{"compound": "the aqueous cleavage of the Si-O bond of Si(OH)3-OTi(OH)3 (a cluster model of a silicate of Ti) by F⁻", "system": "3 further explicit waters, etchant at 1 mol/L, associative path", "method": "PBE0-D3(BJ)/SMD//B3LYP-D4", "remark": "this method missed its lab check; includes the metal's uptake of water; the metal may hold too few waters; forms with a further bridge, which can be much lower, were left out", "relative Gibbs energy of the pre-reactive complex (25 °C, separated reactants as zero) [kJ/mol]": -11.3, "activation free energy from the separated reactants to the first transition state (Si–F bond formation) at 25 °C [kJ/mol]": 33.9, "G_rel of the intermediate (adduct, 25 °C, separated reactants as reference) [kJ/mol]": 9.1, "free energy of the second transition state (Si–O bond breaking) relative to the isolated reactants at 25 °C [kJ/mol]": 42.9, "G(product complex) − G(separated reactants) at 25 °C [kJ/mol]": 4.9}
{"compound": "splitting of the Si–Si bond of the Si model cluster SiH3-SiH3 on reaction with the OH⁻ anion under aqueous conditions", "system": "3 further explicit waters, etchant at 1 mol/L, associative path", "method": "ωB97M-V/SMD//B3LYP-D4", "remark": "this method missed its lab check", "relative Gibbs energy of the pre-reactive complex (25 °C, separated reactants as zero) [kJ/mol]": 28.6, "activation free energy from the separated reactants to the first transition state (Si–O bond formation) at 25 °C [kJ/mol]": 50.4, "free energy of intermediate 1 (adduct) at 25 °C with respect to the separated reactants [kJ/mol]": 36.6, "ΔG(TS2, Si–Si cleavage) vs. separated reactants at 25 °C [kJ/mol]": 39.2, "ΔG(separated reactants → Int2) at 25 °C, with the bond cleaved and a new substituent on the central atom [kJ/mol]": 22.1, "Gibbs energy ΔG of transition state 3 (hydrogen transfer step) with respect to infinitely separated reactants at 25 °C [kJ/mol]": 24.7}
{"compound": "the aqueous cleavage of the Si-N bond of Si(NHSiH3)2F-NHSiH3 (a cluster model of silicon nitride) by NH2O⁻", "system": "3 further explicit waters, etchant at 1 mol/L, associative path", "method": "ωB97M-V/SMD//B3LYP-D4", "remark": "this method missed its lab check", "relative Gibbs energy of the pre-reactive complex (25 °C, separated reactants as zero) [kJ/mol]": 16.2, "free energy of intermediate 1 (adduct) at 25 °C with respect to the separated reactants [kJ/mol]": -26.8, "Gibbs energy ΔG of the 2nd intermediate (addition complex) relative to the infinitely separated reactants at 25 °C [kJ/mol]": 22.4, "G(TS3, Si-N breaking) − ΣG(isolated reactants) at 25 °C [kJ/mol]": 32.9, "G(product complex) − G(separated reactants) at 25 °C [kJ/mol]": -55.6}
{"compound": "aqueous reaction Si(OH)3-NH2 + OH⁻ (Si–N scission, SiN_x cluster model)", "system": "1 further explicit water, etchant at 1 mol/L, associative path", "method": "LC-ωPBE-D3(BJ)/SMD//B3LYP-D4", "remark": "this method missed its lab check; with so few waters the separated reactants lie too high, so the etchant seems too reactive", "relative Gibbs energy of the pre-reactive complex (25 °C, separated reactants as zero) [kJ/mol]": -15.3, "Gibbs free energy difference ΔG at 25 °C of transition state 1 (Si-O formation accompanied by H transfer) with respect to the sum of the isolated reactants [kJ/mol]": 34.5, "free energy of intermediate 1 (adduct) at 25 °C with respect to the separated reactants [kJ/mol]": -0.4, "Gibbs energy ΔG of transition state 2 (transfer of hydrogen) relative to the infinitely separated reactants at 25 °C [kJ/mol]": 11.8, "Gibbs energy ΔG of the 2nd intermediate (addition complex) relative to the infinitely separated reactants at 25 °C [kJ/mol]": -3.5, "G(INT3, adduct) − G(separated reactants) at 25 °C [kJ/mol]": -6.5}
{"compound": "reaction SiF3-SiH3 + HF2⁻ (Si-Si cleavage, aqueous, Si cluster model)", "system": "3 further explicit waters, etchant at 1 mol/L, associative path", "method": "DLPNO-CCSD(T)/CBS//B3LYP-D4 plus ωB97M-V/SMD solvation", "remark": "this method missed its lab check", "relative Gibbs energy of the pre-reactive complex (25 °C, separated reactants as zero) [kJ/mol]": 20.1, "free energy of intermediate 1 (adduct) at 25 °C with respect to the separated reactants [kJ/mol]": -9.3, "G(TS2) − G(separated reactants) for the Si–F bond-forming and H-transfer step at 25 °C [kJ/mol]": 17.9, "Gibbs energy ΔG of the 2nd intermediate (addition complex) relative to the infinitely separated reactants at 25 °C [kJ/mol]": 6.6, "Gibbs energy of the third transition state relative to the separated reactants (Si-Si breaks and H transfer, 25 °C) [kJ/mol]": 57.4, "G(product complex) − G(separated reactants) at 25 °C [kJ/mol]": -154.7}
{"compound": "the aqueous cleavage of the Si-N bond of SiF3-N(SiH3)2 (a cluster model of silicon nitride) by water (helped by ethylenediamine)", "system": "3 further explicit waters, etchant at 1 mol/L, associative path", "method": "PBE0-D3(BJ)/SMD//B3LYP-D4", "remark": "this method missed its lab check", "relative Gibbs energy of the pre-reactive complex (25 °C, separated reactants as zero) [kJ/mol]": 29.4, "free energy of intermediate 1 (adduct) at 25 °C with respect to the separated reactants [kJ/mol]": 1.3, "Gibbs energy ΔG of the 2nd intermediate (addition complex) relative to the infinitely separated reactants at 25 °C [kJ/mol]": -51.6, "Gibbs energy at 25 °C of the third activated complex (formation of the Si–O bond and transfer of hydrogen) taking the separated reactants as zero [kJ/mol]": -7.9, "G(INT3, adduct) − G(separated reactants) at 25 °C [kJ/mol]": -23.4, "Gibbs free energy of the fourth transition state (H transfer) relative to the separated reactants at 25 °C [kJ/mol]": -8.4}
{"compound": "aqueous-phase reaction of H3PO4 with SiH2(NH2)–NHSiH3 (hydrogen-rich nitride or polysilazane cluster model) that breaks the Si–N bond", "system": "3 further explicit waters, etchant at 1 mol/L, associative path", "method": "ωB97M-V/C-PCM//B3LYP-D4", "remark": "this method missed its lab check", "relative Gibbs energy of the pre-reactive complex (25 °C, separated reactants as zero) [kJ/mol]": 2.8, "activation free energy from the separated reactants to the first transition state (Si–O bond formation) at 25 °C [kJ/mol]": 11.7, "free energy of intermediate 1 (adduct) at 25 °C with respect to the separated reactants [kJ/mol]": -37.8, "free energy of the second transition state (2 hydrogen transfers) with respect to the isolated reactants at 25 °C [kJ/mol]": 7.2, "Gibbs energy ΔG of the 2nd intermediate (addition complex) relative to the infinitely separated reactants at 25 °C [kJ/mol]": -28.6, "G(product complex) − G(separated reactants) at 25 °C [kJ/mol]": -59.0}
{"compound": "Ga–N bond cleavage in Ga(OH)2(H2O)-NHGa(OH)2(H2O) (a cluster model of GaN) by NH3 in aqueous solution", "system": "3 further explicit waters, etchant at 1 mol/L, a path on which the metal first binds the new group", "method": "ωB97M-V/SMD//B3LYP-D4", "remark": "this method missed its lab check; includes the metal's uptake of water; the metal may hold too few waters; forms with a further bridge, which can be much lower, were left out", "relative Gibbs energy of the pre-reactive complex (25 °C, separated reactants as zero) [kJ/mol]": -20.0, "activation free energy from the separated reactants to the first transition state (Ga–N bond formation) at 25 °C [kJ/mol]": 18.4, "Gibbs free energy of the intermediate (bond intact, new non-water ligand on the metal) relative to the separated reactants at 25 °C [kJ/mol]": -15.2, "free energy of the second transition state (Ga–N bond breaking) relative to the isolated reactants at 25 °C [kJ/mol]": 37.0, "G(product complex) − G(separated reactants) at 25 °C [kJ/mol]": -29.7}
{"compound": "aqueous Hf-O scission with H2O2 as the etching species (no O-O cleavage, Hf(OH)2F-OHf(OH)3 cluster for HfO2)", "system": "3 further explicit waters, etchant at 1 mol/L, a path on which the metal first binds the new group", "method": "LC-ωPBE-D3(BJ)/SMD//B3LYP-D4", "remark": "this method missed its lab check; includes the metal's uptake of water; the metal may hold too few waters; forms with a further bridge, which can be much lower, were left out", "relative Gibbs energy of the pre-reactive complex (25 °C, separated reactants as zero) [kJ/mol]": -56.7, "Gibbs free energy of the first intermediate (bond intact, new non-water ligand on the metal) relative to the separated reactants at 25 °C [kJ/mol]": -77.8, "ΔG of the second intermediate vs. separated reactants (bond intact, new ligand other than H2O on the metal, 25 °C) [kJ/mol]": -115.1, "ΔG(TS3, 2 H transfers) vs. separated reactants at 25 °C [kJ/mol]": -62.6, "free-energy change from the separated reactants to the third intermediate at 25 °C (scissile bond intact, incoming non-water group coordinated to the metal) [kJ/mol]": -60.7, "Gibbs energy of the fourth intermediate relative to the separated reactants (with the bond whole and a new group other than water on the metal, 25 °C) [kJ/mol]": -58.3}
{"compound": "F⁻ attack on Si(OH)3-OH with Si–O bond breaking in aqueous medium", "system": "3 further explicit waters, etchant at 1 mol/L, associative path", "method": "PBE0-D3(BJ)/SMD//B3LYP-D4", "remark": "this method missed its lab check", "relative Gibbs energy of the pre-reactive complex (25 °C, separated reactants as zero) [kJ/mol]": 4.4, "activation free energy from the separated reactants to the first transition state (Si–F bond formation) at 25 °C [kJ/mol]": 42.7, "G_rel of the intermediate (adduct, 25 °C, separated reactants as reference) [kJ/mol]": 32.6, "Gibbs free energy of TS2 (Si–O bond cleavage with 2 H transfers) relative to the separated reactants at 25 °C [kJ/mol]": 72.2, "G(product complex) − G(separated reactants) at 25 °C [kJ/mol]": 18.5}
{"compound": "Si–N bond-breaking reaction between OH⁻ and SiF2-NH in the Si3N4 model ring SiF2NH(SiH2NH)2 under aqueous conditions", "system": "3 further explicit waters, etchant at 1 mol/L, associative path", "method": "ωB97M-V/C-PCM//B3LYP-D4", "remark": "this method missed its lab check", "relative Gibbs energy of the pre-reactive complex (25 °C, separated reactants as zero) [kJ/mol]": 24.8, "activation free energy from the separated reactants to the first transition state (Si–O bond formation) at 25 °C [kJ/mol]": 50.6, "free energy of intermediate 1 (adduct) at 25 °C with respect to the separated reactants [kJ/mol]": -31.0, "Gibbs energy ΔG of transition state 2 (transfer of hydrogen) relative to the infinitely separated reactants at 25 °C [kJ/mol]": 8.9, "Gibbs energy ΔG of the 2nd intermediate (addition complex) relative to the infinitely separated reactants at 25 °C [kJ/mol]": 3.5, "G(product complex) − G(separated reactants) at 25 °C [kJ/mol]": -85.6}
{"compound": "aqueous reaction Si(NH2)(OH)2-N(SiH3)2 + OH⁻ (Si–N scission, SiN_x cluster model)", "system": "3 further explicit waters, etchant at 1 mol/L, associative path", "method": "r²SCAN-D4/SMD//B3LYP-D4", "remark": "this method missed its lab check", "relative Gibbs energy of the pre-reactive complex (25 °C, separated reactants as zero) [kJ/mol]": -13.0, "Gibbs free energy difference ΔG at 25 °C of transition state 1 (Si-O formation accompanied by H transfer) with respect to the sum of the isolated reactants [kJ/mol]": 38.7, "free energy of intermediate 1 (adduct) at 25 °C with respect to the separated reactants [kJ/mol]": 16.1, "Gibbs energy ΔG of transition state 2 (transfer of hydrogen) relative to the infinitely separated reactants at 25 °C [kJ/mol]": 24.8, "Gibbs energy ΔG of the 2nd intermediate (addition complex) relative to the infinitely separated reactants at 25 °C [kJ/mol]": 12.6, "G(INT3, adduct) − G(separated reactants) at 25 °C [kJ/mol]": -5.9}
{"compound": "the aqueous cleavage of the Ge-Ge bond of GeH(GeH3)2-GeH3 (a cluster model of germanium) by HF2⁻", "system": "3 further explicit waters, etchant at 1 mol/L, direct path with no adduct", "method": "ωB97M-V/SMD//B3LYP-D4", "remark": "this method missed its lab check", "relative Gibbs energy of the pre-reactive complex (25 °C, separated reactants as zero) [kJ/mol]": 26.7, "Gibbs energy of the transition state relative to the separated reactants (Ge-F forms, Ge-Ge breaks and H transfer, 25 °C) [kJ/mol]": 156.3, "G(product complex) − G(separated reactants) at 25 °C [kJ/mol]": 39.3}
{"compound": "aqueous cleavage of the Si-H bond of Si(SiH3)(NH2)(OH)-H (a cluster model of silicon with nitrogen) by HF", "system": "3 further explicit waters, etchant at 1 mol/L, associative path", "method": "ωB97M-V/C-PCM//B3LYP-D4", "remark": "this method missed its lab check", "relative Gibbs energy of the pre-reactive complex (25 °C, separated reactants as zero) [kJ/mol]": 11.9, "Gibbs energy of the first transition state relative to the separated reactants (Si-F forms and Si-O forms, 25 °C) [kJ/mol]": 48.8, "G_rel of the intermediate (adduct, 25 °C, separated reactants as reference) [kJ/mol]": 4.7, "G_rel of TS2 (Si-H scission, 3 H transfers, T = 25 °C, isolated reactants as zero) [kJ/mol]": 65.3, "G(product complex) − G(separated reactants) at 25 °C [kJ/mol]": -122.7}
{"compound": "aqueous Si-Si cleavage reaction between H3PO4 and the Si(OH)3-SiH3 cluster model of silicon", "system": "3 further explicit waters, etchant at 1 mol/L, associative path", "method": "ωB97M-V/C-PCM//B3LYP-D4", "remark": "this method missed its lab check", "relative Gibbs energy of the pre-reactive complex (25 °C, separated reactants as zero) [kJ/mol]": 10.5, "G_rel of the intermediate (adduct, 25 °C, separated reactants as reference) [kJ/mol]": 59.6, "TS2 free energy relative to the sum of the isolated reactants (Si-Si breaking, transfer of 3 H, T = 25 °C) [kJ/mol]": 101.4, "G(product complex) − G(separated reactants) at 25 °C [kJ/mol]": -101.5}
{"compound": "reaction Si(OSiH3)F2-OSiH3 + HO2⁻ (aq, Si-O cleavage, anion O-O bond kept, SiO2 cluster model)", "system": "3 further explicit waters, etchant at 1 mol/L, associative path", "method": "r²SCAN-D4/SMD//B3LYP-D4", "remark": "this method missed its lab check", "relative Gibbs energy of the pre-reactive complex (25 °C, separated reactants as zero) [kJ/mol]": 22.0, "free energy of intermediate 1 (adduct) at 25 °C with respect to the separated reactants [kJ/mol]": -33.9, "ΔG of TS2 vs. separated reactants (Si–O formation, 25 °C) [kJ/mol]": -7.5, "Gibbs energy ΔG of the 2nd intermediate (addition complex) relative to the infinitely separated reactants at 25 °C [kJ/mol]": -11.5, "ΔG(TS3, 3 H transfers) vs. separated reactants at 25 °C [kJ/mol]": 11.9, "G(INT3, adduct) − G(separated reactants) at 25 °C [kJ/mol]": 6.5}
{"compound": "the aqueous cleavage of the Ti-O bond of Ti(OH)3-OTi(OH)3 (a cluster model of TiO2) by H2O2 (keeping its O-O bond)", "system": "3 further explicit waters, etchant at 1 mol/L, a path on which the metal first binds the new group", "method": "ωB97M-V/SMD//B3LYP-D4", "remark": "this method missed its lab check; includes the metal's uptake of water; the metal may hold too few waters; forms with a further bridge, which can be much lower, were left out", "relative Gibbs energy of the pre-reactive complex (25 °C, separated reactants as zero) [kJ/mol]": 12.1, "activation free energy from the separated reactants to the first transition state (Ti–O bond formation) at 25 °C [kJ/mol]": 21.1, "Gibbs free energy of the first intermediate (bond intact, new non-water ligand on the metal) relative to the separated reactants at 25 °C [kJ/mol]": 13.1, "free energy of the second transition state (2 hydrogen transfers) with respect to the isolated reactants at 25 °C [kJ/mol]": 61.9, "ΔG of the second intermediate vs. separated reactants (bond intact, new ligand other than H2O on the metal, 25 °C) [kJ/mol]": -3.2, "Gibbs energy at 25 °C of the third activated complex (formation of the Ti–O bond and transfer of hydrogen) taking the separated reactants as zero [kJ/mol]": 8.1}
{"compound": "aqueous cleavage of the Si-P bond of SiH2(OH)-PH2 (a cluster model of phosphorus-doped silicon) by HF", "system": "3 further explicit waters, etchant at 1 mol/L, associative path", "method": "LC-ωPBE-D3(BJ)/SMD//B3LYP-D4", "remark": "this method missed its lab check", "relative Gibbs energy of the pre-reactive complex (25 °C, separated reactants as zero) [kJ/mol]": 23.7, "Gibbs activation energy ΔG‡ of TS1 measured from the separate reactants (2 H transfers with formation of the Si-F bond, 25 °C) [kJ/mol]": 52.4, "G_rel of the intermediate (adduct, 25 °C, separated reactants as reference) [kJ/mol]": 54.2, "G(product complex) − G(separated reactants) at 25 °C [kJ/mol]": -60.4}
{"compound": "aqueous cleavage of the Si-O bond of Si(OSiH3)2(CH3)-OSiH3 (a cluster model of a low-k organosilicate) by H2O2 (keeping its O-O bond)", "system": "3 further explicit waters, etchant at 1 mol/L, associative path", "method": "LC-ωPBE-D3(BJ)/SMD//B3LYP-D4", "remark": "this method missed its lab check", "relative Gibbs energy of the pre-reactive complex (25 °C, separated reactants as zero) [kJ/mol]": 34.8, "G_rel of the intermediate (adduct, 25 °C, separated reactants as reference) [kJ/mol]": 112.7, "G(product complex) − G(separated reactants) at 25 °C [kJ/mol]": 51.3}
{"compound": "aqueous cleavage of the Sn-O bond of Sn(OH)3-OIn(OH)2(H2O) (a cluster model of an oxide of In, Ga, Zn or Sn, such as IGZO or ITO) by H2O2 (keeping its O-O bond)", "system": "3 further explicit waters, etchant at 1 mol/L, a path on which the metal first binds the new group", "method": "LC-ωPBE-D3(BJ)/SMD//B3LYP-D4", "remark": "this method missed its lab check; includes the metal's uptake of water; the metal may hold too few waters; forms with a further bridge, which can be much lower, were left out", "relative Gibbs energy of the pre-reactive complex (25 °C, separated reactants as zero) [kJ/mol]": -67.9, "activation free energy from the separated reactants to the first transition state (Sn–O bond formation) at 25 °C [kJ/mol]": -54.8, "Gibbs free energy of the first intermediate (bond intact, new non-water ligand on the metal) relative to the separated reactants at 25 °C [kJ/mol]": -82.7, "ΔG of the second intermediate vs. separated reactants (bond intact, new ligand other than H2O on the metal, 25 °C) [kJ/mol]": -85.5, "G(TS3, Sn-O breaking) − ΣG(isolated reactants) at 25 °C [kJ/mol]": -39.8, "G(product complex) − G(separated reactants) at 25 °C [kJ/mol]": -42.1}
{"compound": "aqueous cleavage of the In-N bond of [In(OH)3-NH2]⁻ (a cluster model of InN in an alkali) by water", "system": "3 further explicit waters, in pure water, hydrolysis", "method": "ωB97M-V/C-PCM//B3LYP-D4", "remark": "this method missed its lab check; includes the metal's uptake of water; the metal may hold too few waters", "relative Gibbs energy of the pre-reactive complex (25 °C, separated reactants as zero) [kJ/mol]": -58.4, "relative Gibbs free energy of the In–N cleavage TS at 25 °C (separated reactants = 0) [kJ/mol]": -33.7, "G(product complex) − G(separated reactants) at 25 °C [kJ/mol]": -36.9}
{"compound": "the aqueous cleavage of the Sn-O bond of Sn(OH)3-OIn(OH)2(H2O) (a cluster model of an oxide of In, Ga, Zn or Sn, such as IGZO or ITO) by HCl", "system": "3 further explicit waters, etchant at 1 mol/L, its parts already together, a path on which the metal first binds the new group", "method": "PBE0-D3(BJ)/SMD//B3LYP-D4", "remark": "this method missed its lab check; includes the metal's uptake of water; the metal may hold too few waters; forms with a further bridge, which can be much lower, were left out", "relative Gibbs energy of the pre-reactive complex (25 °C, separated reactants as zero) [kJ/mol]": -106.0, "activation free energy from the separated reactants to the first transition state (Sn–Cl bond formation) at 25 °C [kJ/mol]": -85.6, "Gibbs free energy of the intermediate (bond intact, new non-water ligand on the metal) relative to the separated reactants at 25 °C [kJ/mol]": -126.6, "free energy of the second transition state (Sn–O bond breaking) relative to the isolated reactants at 25 °C [kJ/mol]": -70.0, "G(product complex) − G(separated reactants) at 25 °C [kJ/mol]": -88.6}
{"compound": "aqueous cleavage of the Si-C bond of Si(OH)3-CH=CH2 (a cluster model of a low-k film, as made or after a plasma) by water", "system": "3 further explicit waters, in pure water, direct path with no adduct", "method": "ωB97M-V/SMD//B3LYP-D4", "remark": "this method missed its lab check", "relative Gibbs energy of the pre-reactive complex (25 °C, separated reactants as zero) [kJ/mol]": 14.6, "Gibbs energy of the transition state relative to the separated reactants (Si-O forms, Si-C breaks and 4 H transfers, 25 °C) [kJ/mol]": 166.1, "G(product complex) − G(separated reactants) at 25 °C [kJ/mol]": -77.1}
{"compound": "the aqueous oxidation of the Si-Si bond of Si(SiH3)3-SiH3 (a cluster model of silicon) by HO2⁻", "system": "3 further explicit waters, etchant at 1 mol/L, multistep oxidation", "method": "ωB97M-V/SMD//B3LYP-D4", "remark": "this method missed its lab check; a structure keeps a stray imaginary mode", "relative Gibbs energy of the pre-reactive complex (25 °C, separated reactants as zero) [kJ/mol]": 22.6}